Calculations on orthorhombic Nb4W3Rh in Pmmm, #47 with r2SCAN (remark: metallic, and in good metals electrons carry most of the heat) yield a bulk-to-shear modulus ratio of 2.69, a longitudinal acoustic velocity of 5.30 km/s, a transverse wave speed cT of 2.64 km/s, an average sound speed v_avg of 2.96 km/s, a θD of 346 K and a κL,min of 0.90 W/m·K. Calculations on monoclinic Bi3SbSe3 in P21/m, #11 with r2SCAN+rVV10 yield a bulk-to-shear modulus ratio of 1.67, a longitudinal acoustic velocity of 2.55 km/s, a transverse wave speed cT of 1.47 km/s, an average sound speed v_avg of 1.63 km/s, a θD of 153 K and a κL,min of 0.30 W/m·K. Calculations on orthorhombic CuRhSiS4 in Imma, #74 with r2SCAN yield a bulk-to-shear modulus ratio of 1.78, a longitudinal acoustic velocity of 6.58 km/s, a transverse wave speed cT of 3.73 km/s, an average sound speed v_avg of 4.15 km/s, a θD of 485 K and a κL,min of 1.2 W/m·K. Calculations on rhombohedral La8P3Te3S in R-3m, #166 with r2SCAN+rVV10 (remark: metallic, and in good metals electrons carry most of the heat) yield a bulk-to-shear modulus ratio of 1.83, a longitudinal acoustic velocity of 4.38 km/s, a transverse wave speed cT of 2.46 km/s, an average sound speed v_avg of 2.74 km/s, a θD of 258 K and a κL,min of 0.52 W/m·K. Calculations on monoclinic Ca3LaNi2 in C2/m, #12 with r2SCAN+rVV10 (remark: metallic, and in good metals electrons carry most of the heat) yield a bulk-to-shear modulus ratio of 2.09, a longitudinal acoustic velocity of 3.55 km/s, a transverse wave speed cT of 1.92 km/s, an average sound speed v_avg of 2.14 km/s, a θD of 208 K and a κL,min of 0.44 W/m·K. With r2SCAN, we obtain for orthorhombic Ta3NiB3 in Cmcm, #63 (remark: metallic, and in good metals electrons carry most of the heat) a bulk-to-shear modulus ratio of 1.40, a longitudinal acoustic velocity of 6.49 km/s, a transverse wave speed cT of 3.92 km/s, an average sound speed v_avg of 4.33 km/s, a θD of 579 K and a κL,min of 1.6 W/m·K. With r2SCAN+rVV10, we obtain for orthorhombic Y3ScTe4 in Cmmm, #65 (remark: metallic, and in good metals electrons carry most of the heat) a bulk-to-shear modulus ratio of 2.43, a longitudinal acoustic velocity of 4.18 km/s, a transverse wave speed cT of 2.15 km/s, an average sound speed v_avg of 2.41 km/s, a θD of 236 K and a κL,min of 0.51 W/m·K. With r2SCAN, we obtain for monoclinic WNi4P16 in C2/c, #15 (remark: metallic, and in good metals electrons carry most of the heat) a bulk-to-shear modulus ratio of 1.54, a longitudinal acoustic velocity of 7.22 km/s, a transverse wave speed cT of 4.26 km/s, an average sound speed v_avg of 4.72 km/s, a θD of 576 K and a κL,min of 1.5 W/m·K. With r2SCAN, we obtain for Fe4Al3Si in P4/mmm (remark: metallic, and in good metals electrons carry most of the heat) a bulk-to-shear modulus ratio of 1.54, a longitudinal acoustic velocity of 7.30 km/s, a transverse wave speed cT of 4.31 km/s, an average sound speed v_avg of 4.77 km/s, a θD of 623 K and a κL,min of 1.7 W/m·K. Calculations on Ti4Mo3 in Cm with r2SCAN (remark: metallic, and in good metals electrons carry most of the heat) yield a bulk-to-shear modulus ratio of 3.06, a longitudinal acoustic velocity of 5.73 km/s, a transverse wave speed cT of 2.73 km/s, an average sound speed v_avg of 3.07 km/s, a θD of 362 K and a κL,min of 0.97 W/m·K. Calculations on Y2Ir4Ge3Si in P-4m2 with r2SCAN (remark: metallic, and in good metals electrons carry most of the heat) yield a bulk-to-shear modulus ratio of 3.32, a longitudinal acoustic velocity of 4.71 km/s, a transverse wave speed cT of 2.18 km/s, an average sound speed v_avg of 2.46 km/s, a θD of 282 K and a κL,min of 0.75 W/m·K. Calculations on trigonal BaCaPd2Ga2 in P-3m1, #164 with r2SCAN (remark: metallic, and in good metals electrons carry most of the heat) yield a bulk-to-shear modulus ratio of 4.23, a longitudinal acoustic velocity of 3.50 km/s, a transverse wave speed cT of 1.48 km/s, an average sound speed v_avg of 1.68 km/s, a θD of 174 K and a κL,min of 0.44 W/m·K. Calculations on YNbPt6 in P4/mmm with r2SCAN (remark: metallic, and in good metals electrons carry most of the heat) yield a bulk-to-shear modulus ratio of 2.22, a longitudinal acoustic velocity of 4.55 km/s, a transverse wave speed cT of 2.41 km/s, an average sound speed v_avg of 2.70 km/s, a θD of 316 K and a κL,min of 0.81 W/m·K. Calculations on Ba2CaCuMn2F14 in C2/c with r2SCAN+U yield a bulk-to-shear modulus ratio of 2.07, a longitudinal acoustic velocity of 4.63 km/s, a transverse wave speed cT of 2.51 km/s, an average sound speed v_avg of 2.80 km/s, a θD of 348 K and a κL,min of 0.94 W/m·K. Calculations on tetragonal Sc5Rh4Pt in P4/mmm, #123 with r2SCAN (remark: metallic, and in good metals electrons carry most of the heat) yield a bulk-to-shear modulus ratio of 3.07, a longitudinal acoustic velocity of 5.13 km/s, a transverse wave speed cT of 2.44 km/s, an average sound speed v_avg of 2.75 km/s, a θD of 320 K and a κL,min of 0.85 W/m·K. With r2SCAN+U, we obtain for monoclinic SrCo3(P2O7)2 in P21/c, #14 a bulk-to-shear modulus ratio of 1.99, a longitudinal acoustic velocity of 6.43 km/s, a transverse wave speed cT of 3.53 km/s, an average sound speed v_avg of 3.93 km/s, a θD of 517 K and a κL,min of 1.5 W/m·K. Calculations on triclinic Na6U2Mo4O21 in P-1, #2 with r2SCAN yield a bulk-to-shear modulus ratio of 2.01, a longitudinal acoustic velocity of 3.84 km/s, a transverse wave speed cT of 2.10 km/s, an average sound speed v_avg of 2.34 km/s, a θD of 288 K and a κL,min of 0.77 W/m·K. With r2SCAN+U, we obtain for monoclinic VS3O9 in Cc, #9 a bulk-to-shear modulus ratio of 2.64, a longitudinal acoustic velocity of 4.23 km/s, a transverse wave speed cT of 2.12 km/s, an average sound speed v_avg of 2.38 km/s, a θD of 295 K and a κL,min of 0.82 W/m·K. Calculations on monoclinic Fr3Fe2Cl8 in C2/m, #12 with r2SCAN+U+rVV10 (remark: metallic, and in good metals electrons carry most of the heat) yield a bulk-to-shear modulus ratio of 2.58, a longitudinal acoustic velocity of 2.49 km/s, a transverse wave speed cT of 1.26 km/s, an average sound speed v_avg of 1.41 km/s, a θD of 131 K and a κL,min of 0.27 W/m·K. With r2SCAN, we obtain for monoclinic LiBaBO3 in P21/c, #14 a bulk-to-shear modulus ratio of 2.05, a longitudinal acoustic velocity of 5.18 km/s, a transverse wave speed cT of 2.82 km/s, an average sound speed v_avg of 3.14 km/s, a θD of 402 K and a κL,min of 1.1 W/m·K. With r2SCAN+rVV10, we obtain for monoclinic SbBO3 in P21/c, #14 a bulk-to-shear modulus ratio of 1.56, a longitudinal acoustic velocity of 3.87 km/s, a transverse wave speed cT of 2.27 km/s, an average sound speed v_avg of 2.52 km/s, a θD of 319 K and a κL,min of 0.85 W/m·K. Calculations on monoclinic Fe(VO)2(PO4)2 in P21/c, #14 with r2SCAN+U yield a bulk-to-shear modulus ratio of 1.92, a longitudinal acoustic velocity of 6.86 km/s, a transverse wave speed cT of 3.81 km/s, an average sound speed v_avg of 4.24 km/s, a θD of 559 K and a κL,min of 1.6 W/m·K. Calculations on trigonal MnPd3Cu2 in P-3m1, #164 with r2SCAN (remark: metallic, and in good metals electrons carry most of the heat) yield a bulk-to-shear modulus ratio of 3.17, a longitudinal acoustic velocity of 4.77 km/s, a transverse wave speed cT of 2.25 km/s, an average sound speed v_avg of 2.53 km/s, a θD of 315 K and a κL,min of 0.90 W/m·K. Calculations on C18H20Cl6N2O2Pt in P-1 with r2SCAN+rVV10 yield a bulk-to-shear modulus ratio of 2.71, a longitudinal acoustic velocity of 3.11 km/s, a transverse wave speed cT of 1.55 km/s, an average sound speed v_avg of 1.73 km/s, a θD of 231 K and a κL,min of 0.69 W/m·K. Calculations on rhombohedral CsSbF6 (caesium hexafluoroantimonate) in R-3, #148 with r2SCAN yield a bulk-to-shear modulus ratio of 2.13, a longitudinal acoustic velocity of 2.37 km/s, a transverse wave speed cT of 1.27 km/s, an average sound speed v_avg of 1.42 km/s, a θD of 161 K and a κL,min of 0.40 W/m·K. Calculations on CsBO2 in R-3c with r2SCAN yield a bulk-to-shear modulus ratio of 3.29, a longitudinal acoustic velocity of 3.13 km/s, a transverse wave speed cT of 1.46 km/s, an average sound speed v_avg of 1.64 km/s, a θD of 184 K and a κL,min of 0.47 W/m·K. With r2SCAN, we obtain for monoclinic La3Cu4In2 in C2/m, #12 (remark: metallic, and in good metals electrons carry most of the heat) a bulk-to-shear modulus ratio of 3.09, a longitudinal acoustic velocity of 3.60 km/s, a transverse wave speed cT of 1.71 km/s, an average sound speed v_avg of 1.93 km/s, a θD of 202 K and a κL,min of 0.48 W/m·K. Calculations on BaTe2 in C2/m with r2SCAN+rVV10 yield a bulk-to-shear modulus ratio of 1.62, a longitudinal acoustic velocity of 2.86 km/s, a transverse wave speed cT of 1.67 km/s, an average sound speed v_avg of 1.85 km/s, a θD of 163 K and a κL,min of 0.30 W/m·K. Calculations on Cs2PtSb2 in Cmcm with r2SCAN+rVV10 yield a bulk-to-shear modulus ratio of 2.29, a longitudinal acoustic velocity of 2.20 km/s, a transverse wave speed cT of 1.16 km/s, an average sound speed v_avg of 1.29 km/s, a θD of 114 K and a κL,min of 0.22 W/m·K. Calculations on monoclinic TaS3 (tantalum trisulphide) in P21/m, #11 with r2SCAN+rVV10 yield a bulk-to-shear modulus ratio of 1.66, a longitudinal acoustic velocity of 4.01 km/s, a transverse wave speed cT of 2.32 km/s, an average sound speed v_avg of 2.57 km/s, a θD of 288 K and a κL,min of 0.68 W/m·K. With r2SCAN, we obtain for Pt3Al7 in Im-3m (remark: metallic, and in good metals electrons carry most of the heat) a bulk-to-shear modulus ratio of 2.09, a longitudinal acoustic velocity of 5.44 km/s, a transverse wave speed cT of 2.94 km/s, an average sound speed v_avg of 3.28 km/s, a θD of 382 K and a κL,min of 0.96 W/m·K. Calculations on tetragonal BaAgAu2Sn in I-4m2, #119 with r2SCAN (remark: metallic, and in good metals electrons carry most of the heat) yield a bulk-to-shear modulus ratio of 4.77, a longitudinal acoustic velocity of 2.95 km/s, a transverse wave speed cT of 1.19 km/s, an average sound speed v_avg of 1.35 km/s, a θD of 137 K and a κL,min of 0.34 W/m·K.